Simulation summary

DFT-PBEsol predicts that SnGeSi₄ [I4̄m2] (+1.5% (001) biaxial strain) has a strain normal to the (001) plane of -1.235 %.

DFT-PBEsol predicts that AlB₂N₂P [I4̄m2] (-2.4% (001) biaxial strain) has a strain normal to the (001) plane of 1.623 %.